DFT results

crystal	symmetry	case	theory	result
TiNb2Mo3	Cmm2, no. 35	(010) face, 9.0 Å slab	HSE06	average DOS within approximately ±0.2 eV of the Fermi level 0.935 states/eV per atom
Bi2Sb2STe5	P2/m, no. 10	-	rev-vdW-DF2	volume 32 Å3/atom